Simulation summary

With DFT (LDA), we obtain for SrZrO3 perovskite with 2 H_i and 1 V_Sr per 8 f.u. (stress-free Pm cell, most stable ordering found, pseudocubic frame with a ≤ b ≤ c, single-domain state at 0 K, strain held fixed) (remark: not checked against measurements; the cell is polar, so this may be a frozen ferroelectric's response) a relative permittivity ε_r in the b direction from the D–E chord between ±1 MV/cm of 32.4, a b-axis polarisation at 1 MV/cm relative to zero field of 2.78 μC/cm2 and a volumetric capacitive energy density at 1 MV cm⁻¹ along b of 1.38 J/cm³.
Calculations on the point defect Pd_Al in AlN (charge -2, spin 1/2, about Cs symmetry, nucleus: Pd with 4 N at 2.15 to 2.31 Å, part of the defect and with the most spin) with PBEsol on HSE06 geometries yield a Voronoi atomic spin population ρ of 0.590 electrons.
Calculations on the reaction Ru(Me-amd)2(CO)2* → Ru(CH3NC(CH3)NCH2)(Me-amd)(CO)2* + H* on Ru(10-15) precovered with 10.6 B per nm² (1.69 nm² cell, Me-amd: N,N'-dimethylacetamidinate) with harmonic transition-state theory on r2SCAN+rVV10//rev-vdW-DF2 (remark: the same calculation in rev-vdW-DF2 missed its lab check on clean surfaces' barriers; the barrier may be far too high, as the path may not begin at the reactant's lowest pose; the surface itself rearranges; the search may have missed a lower arrangement of the layer; may be too fast, as any rise to the separated fragments isn't counted) yield a log₁₀ of the surface reaction probability per collision from the gas phase at 300 °C of 0.0.
With CCSD(T)//ωB97X-D3(BJ), we obtain for the gas-phase dissociative electron attachment e⁻ + LaCl3(SMe2) → LaCl3⁻ + Me2S (remark: not checked against measurements) a reaction threshold energy from thermochemistry at 0 K of -0.42 eV.
With ωB97X-D3(BJ), we obtain for the gas-phase abstraction Cu(hfac)(vtms) + OH → Cu(Si(CH2)(CH3)2(CHCH2))(hfac) + H2O (hfac: hexafluoroacetylacetonate, vtms: vinyltrimethylsilane, SiC5H12) a C–H bond distance (reacting bond, first reactant) of 1.10 Å, a BO_Mayer(C–H) of the reacting bond in reactant 1 of 0.92, a Hirshfeld partial charge on the Cu atom of the first reactant of 0.46 e and a net atomic charge on the first reactant's reaction-site C from Hirshfeld population analysis of -0.23 e.
Calculations on Co on Zn's site in wurtzite ZnO [P63mc] (net spin 4 μB at charge +1 and 3 μB at charge 0) with HISS (remark: such values missed their lab check) yield a Franck–Condon relaxation energy in charge state +1 after a vertical transition from charge state 0 of 1.00 eV, an electron–phonon coupling strength (Huang–Rhys factor) in charge state +1, from the geometry of charge state 0 of 16, an effective harmonic phonon energy of the q = +1 potential energy curve in the +1/0 configuration coordinate diagram of 63 meV, a Franck–Condon relaxation energy in charge state 0 after a vertical transition from charge state +1 of 1.01 eV, an electron–phonon coupling strength (Huang–Rhys factor) in charge state 0, from the geometry of charge state +1 of 17 and an effective harmonic phonon energy of the q = 0 potential energy curve in the +1/0 configuration coordinate diagram of 59 meV.
With DFT-PBEsol, we obtain for randomly placed Ir atoms on Ni sites in NiSi [Pnma] (3.1 per 100 lattice sites, or 6% of the Ni sites) a mass density of 6.58 g/cm3 and a volume dilatation referred to a perfect lattice of as many sites (uncertain by no less than 0.5 percentage points) of 1.4 %.
Calculations on Mg on Hf's site near the interface of amorphous HfO2 on amorphous InGaZn4O7 (0.7 Å into the amorphous HfO2 from interface 1, at a site bonded to 5 O) with DFT-HSE06 (remark: one site in one model) yield a total spin magnetisation in charge state 0 of 0.00 Bohr magnetons, a nearest-neighbour distance of the Mg atom (Mg–O), q = 0 of 1.941 Å and a net atomic charge on the Mg atom from IAO population analysis, charge state 0 of 1.61 e.
With rev-vdW-DF2 with HSE06 band edges, we obtain for a substitutional Bi impurity at the Al site in ordered Sc₀.₁₂₅Al₀.₈₇₅N [Cm, monoclinic] (ordered compound, not a random alloy, Wyckoff site 2a, 4 × N at d_avg = 1.91 Å, Δμi = 0 for every element i (relative to the pure element)) (remark: not checked against measurements) a midgap formation energy of 6.47 eV and an energetically most favorable charge state, Fermi level halfway between VBM and CBM of 0.00 e.
With r2SCAN ΔSCF on r2SCAN+rVV10 geometries, we obtain for a surface O atom (bonded to 2 H and In; donating 2 H bonds to O; 0.9 Å above the adsorbate-free surface's top heavy atom) beside reacted HCOOH (split into CHO2 (on In) and H (on O)) on hydroxylated bixbyite In2O3(111), with 3.4 bridging OH per nm² (coverage 0.56 per nm²) (remark: other products may be lower) an O 1s binding energy (referenced to the vacuum level of the adsorbate-free surface, calibrated to one measured line) of 537.76 eV, a ΔE_B(O 1s) relative to the substrate line of 3.89 eV, an initial-state term of ΔE_B(O 1s) relative to the substrate line of 1.90 eV and a final-state term of ΔE_B(O 1s) relative to the substrate peak of 1.99 eV.
With r2SCAN+rVV10, we obtain for GeH4/GaAs(110), clean surface (molecular adsorption, coverage 0.74 nm⁻²) an E_def(surface) of 0.02 eV, an E_def(adsorbate) of 0.03 eV, an interaction energy between the deformed adsorbate and the deformed surface of -0.42 eV, a non-local van der Waals contribution to the adsorption energy of -0.17 eV, a ΔZPVE upon adsorption of 0.02 eV and a largest harmonic wavenumber of the adsorbed species of 2193 cm⁻¹.
With DFT-r2SCAN, we obtain for a Ga atom (bonded to 5 O; 3.99 Å from the defect) at an O vacancy (charge 0; the missing O was bonded to 3 Ga; nearest metals Ga at 1.6 Å, Ga at 1.7 Å, Ga at 2.1 Å, Zn at 2.8 Å and Ga at 3.0 Å) in amorphous Ga-Zn mixed oxide with a molar Ga-to-Zn ratio of 5:1 (remark: such values missed their lab check; a learned potential made the glass) a ⁷¹Ga quadrupolar coupling constant C_Q of -16.3 MHz and a quadrupolar asymmetry parameter η_Q of 0.59.
Calculations on the reaction Zr* + THF(g) → Zr(THF)* at the added Zr atom (originally bonded to 6 F) on β-ZrF4(100) with one added ZrF4 unit (cell area 1.54 nm²) with HSE06-D3(BJ)//r2SCAN+rVV10 (remark: not checked against measurements) yield a reaction energy ΔE for taking up the ligand of -1.46 eV.
Calculations on adsorbed CH3O on Mo(321) with preadsorbed I at 6.3 atoms/nm² (A = 1.11 nm²) with rev-vdW-DF2 yield a net atoms-in-molecules (AIM) charge of the adsorbate of -0.58 e, a ΔWF on adsorption of -0.19 eV and a highest-frequency harmonic mode of the adsorbate of 3016 cm⁻¹.
With ωB97M-V/SMD//B3LYP-D4, we obtain for the aqueous cleavage of the In-Sb bond of InCl2(H2O)-SbH2 (a cluster model of InSb) by acid hydrolysis with H3O⁺ (3 further explicit waters, etchant at 1 mol/L, hydrolysis) (remark: this method missed its lab check; the metal has fewer neighbors than in many solids, so may react far more easily than its film; the metal may hold too few waters; ωB97M-V's barriers on metals are below measured ones) a per-bond log10 TST rate (rate in s⁻¹) for 1 M etchant at T = 25 °C of -5.2.
With optB88-vdW//rev-vdW-DF2, we obtain for the reaction SiH(CH3)3* → Si(CH3)3* + H* on Ir(111) precovered with 7.8 Cl per nm² (1.03 nm² cell) (remark: the same calculation in rev-vdW-DF2 missed its lab check on clean surfaces' barriers; the search may have missed a lower arrangement of the layer; the clean surface's value is doubtful) a ΔΔE_TS (covered − clean, each vs. gas phase) of 0.35 eV.
Calculations on gaseous GeMe3F (name: fluorotrimethylgermane) with G0W0@ωB97X-D3(BJ)//ωB97X-D3(BJ) yield a BE of occupied level 1 (levels counted from the highest, degeneracies grouped) of 11.0 eV, a BE of occupied level 2 (levels counted from the highest, degeneracies grouped) of 13.6 eV, a BE of occupied level 3 (levels counted from the highest, degeneracies grouped) of 13.8 eV, a BE of occupied level 4 (levels counted from the highest, degeneracies grouped) of 14.1 eV, a BE of occupied level 5 (levels counted from the highest, degeneracies grouped) of 14.4 eV and a BE of occupied level 6 (levels counted from the highest, degeneracies grouped) of 14.9 eV.
Calculations on the etch step (*Br)(*OH)GaBr2 → the surface without it + GaBr3(g) (GaBr3 leaving; once the site has reacted with 3 HBr) on amorphous InGaZnO4 with no adsorbates or capping groups (central Ga with r(Ga–O) = 1.93 Å and r(Ga–Br) = 2.28, 2.28, 2.39 Å before reaction, scissile bond 1.93 Å, A_cell = 1.16 nm²) with HSE06-D3(BJ)//r2SCAN+rVV10 (remark: it's only for a move to another site; one patch of a glass that a learned potential made; the saddle may be that of another motion) yield a computed gap between the highest occupied and lowest unoccupied levels of the thin slab at the TS, including surface states of 2.96 eV.
With DD-PBE0 on HSE06 geometries, we obtain for the point defect B_N in BN [F-43m] (charge -1, spin 1/2, about C3v symmetry, nucleus: B with 4 B at 1.60 to 1.73 Å, part of the defect and with the most spin) an a_iso(¹¹B) of 2.34 MHz, a dipolar hyperfine coupling T of ¹¹B (A∥ = a_iso + 2T) of 32.1 MHz, an e²qQ/h for ¹¹B of 3.73 MHz and a Voronoi atomic spin population ρ of 0.346 electrons.
With DD-PBE0 on HSE06 geometries, we obtain for the F_i-Te_Si associate in Si (charge 0, spin 1/2, about C3v symmetry, nucleus: Si with 3 Si at 2.34 Å and 1 Te at 2.61 Å, with the most spin, mean of 3 alike) (remark: the cell is far too small for this state; sensitive to the k-mesh; the isotropic part lacks core polarization) a Si-29 contact hyperfine constant of -5.84 MHz and a ²⁹Si dipolar hyperfine coupling T (A∥ = a_iso + 2T) of -5.92 MHz.
With r2SCAN+rVV10, we obtain for a surface O atom (bonded to H and Zr, and to Zr of the adsorbate; 0.4 Å above the adsorbate-free surface's top heavy atom) beside the adsorbed product of the step O-H* + ZrBr4 → O-ZrBr3* + HBr on (-111)-oriented monoclinic ZrO2 after surface hydroxylation (4.5 × 10¹⁴ OH/cm² in bridging sites) (at a coverage of 0.75/nm²) (remark: the product may have lower forms) a bonded O–H distance of 0.96 Å, a bonded O–Zr distance of 2.16 Å and a distance from surface O to the bonded Zr atom of the adsorbate of 2.10 Å.
Calculations on the reaction Ge-H* + InMe3 → Ge-Me* + InHMe2 (ligand's swap with surface hydrogen) on Ge(100)-(2×1), with one H on each dimer atom (1.28 nm² cell) with r2SCAN+rVV10 yield a ZPE correction to the activation barrier, relative to the adsorbed state of -0.01 eV, a ZPE(TS) − ZPE(separated reactants) of 0.03 eV, a zero-point vibrational contribution to ΔE_ads in the pre-reaction state of 0.03 eV and a ZPE(separated products) − ZPE(separated reactants) of -0.01 eV.
With ωB97X-D3(BJ), we obtain for the gas-phase conversion of SiH2I2 to SiH2BrI via protonolysis by HBr with release of HI a length of the newly formed Si–Br bond in the first product of 2.20 Å, a Si-Br Mayer BO (bond formed, product 1) of 1.17, a first product's Hirshfeld charge on silicon of 0.27 e, a newly formed H–I bond distance in product 2 of 1.61 Å and a BO_Mayer(H–I) of the new bond in product 2 of 0.99.
Calculations on an In atom (bonded to 6 O; 2.55 Å from the defect) at interstitial H (charge -1; as a hydroxyl; nearest metals In at 2.5 Å, Ga at 2.6 Å, Ga at 2.6 Å, In at 3.0 Å and Ga at 3.2 Å) in amorphous In-Ga mixed oxide with a molar In-to-Ga ratio of 1:5 with DFT-r2SCAN (remark: not checked against measurements; a learned potential made the glass; metals trap two of the electrons, and in HSE06 such forms are almost never as stable as charge +1; without the cell's charged background, about 0.2 eV higher per unit of positive charge; with the core hole its sign may differ) yield an initial-state In 1s core-level binding energy shift relative to the In average in the defect-free film of 0.18 eV and an In 1s BE shift (initial state only, same atom, defective minus pristine) of -0.08 eV.
Calculations on one H2O molecule in ZrSiO4 with an amorphous structure with r2SCAN on r2SCAN+rVV10 geometries (remark: not checked against measurements; a learned potential made the glass; for the intact gas, which may also react with the glass) yield a solution energy E_sol at the lowest-energy site (gas-phase reference, negative = bound, median over 5 simulation cells) of -1.06 eV.
With LAK on r2SCAN geometries, we obtain for an O atom (bonded to 2 Ga and 2 Zn; 3.36 Å from the defect) at an O vacancy (charge 0; the missing O was bonded to 2 Ga and 1 Zn; nearest metals Zn at 1.5 Å, Ga at 1.9 Å, Ga at 2.4 Å, Zn at 3.2 Å and Zn at 3.4 Å) in amorphous Ga-Zn mixed oxide with a molar Ga-to-Zn ratio of 1:2 (remark: such values missed their lab check; a learned potential made the glass; the sign means little, as η is near 1) a NQCC C_Q for ¹⁷O of 2.08 MHz.
Calculations on acid hydrolysis of the Sn–O bond in the SnO cluster model Sn(OH)-OSnOH by aqueous H3O⁺ (extra explicit H2O: 3, etchant: 1 mol/L, reaction type: hydrolysis) with ωB97M-V/SMD//B3LYP-D4 (remark: this method missed its lab check; rough, as its top isn't a saddle; the metal has fewer neighbors than in many solids, so may react far more easily than its film; the metal may hold too few waters; ωB97M-V's barriers on metals are below measured ones; forms with a further bridge, which can be much lower, were left out) yield a largest free energy barrier at 25 °C measured from the reactants or any preceding minimum of 38.3 kJ mol⁻¹ and a per-bond log10 TST rate (rate in s⁻¹) for 1 M etchant at T = 25 °C of 6.1.
With DFT-r2SCAN, we obtain for Ni_Ga at the perfect basal screw dislocation in GaN [P63mc] (Burgers vector 1/3⟨11-20⟩, line along ⟨11-20⟩, core structure: shuffle set, in the middle of a six-membered ring, one defect per 12.7 Å of line) a Ni nearest-neighbour distance at the dislocation core (q = -1) of 2.00 Å, a net atomic charge of Ni at the dislocation core from Löwdin population analysis, charge state -1 of 1.21 e, a local magnetic moment of Ni at the dislocation core, charge state -1 (Hirshfeld partitioning) of 1.55 Bohr magnetons, a separation between the most favourable binding site and the centre of the dislocation core in charge state -1 of 1.3 Å and an excess Voronoi volume of its most stable site in the clean dislocation core, for charge state -1 of 2.1 %.
Calculations on gold in place of an nickel atom in amorphous Ni50Ta50 (mean value over the sites sampled) with DFT-r2SCAN (remark: not checked against measurements; a learned potential made the glass; only 2 sites gave a value) yield a substitutional formation energy referenced to bulk Au and bulk Ni of 0.80 eV.
Calculations on vacant O site near the junction of GeO2 with the (001) surface of Ge (1.9 Å into the amorphous GeO2 from interface 1, total charge +1, reaction: Ge-H-Ge → Ge-Ge + H on a nearby anion) with HISS (remark: one path at one site in one model; the products have a lower arrangement; not checked against measurements) yield a reverse reaction barrier of 2.56 eV and a reaction energy of -0.83 eV.
Calculations on a Cl atom (bonded to Mo; accepting an H bond from O; Cl-Mo 2.36 Å) of intact adsorbed MoO2Cl2 on amorphous Ta2O5 surface with OH at an areal density of 4.7 nm⁻² (at a coverage of 0.79/nm²) with r2SCAN ΔSCF on r2SCAN+rVV10 geometries (remark: its lab check passed, but had no case like this; one small patch, and a learned potential made the glass; the surface is metastable, as it has a lower form) yield a Cl 2p3/2 binding energy (referenced to the vacuum level of the adsorbate-free surface, calibrated to one measured line) of 203.36 eV.
Calculations on the Va_Mg-F_O associate in MgO (q = +1, S = 1, approx. Cs point group) with DFT-HSE06 (remark: HSE06, which gave the structure, may spread the hole too far) yield an integrated spin density summed over all F sites of 0.00 electrons, an integrated spin density summed over all Mg sites of -0.04 electrons and an integrated spin density summed over all O sites of 2.04 electrons.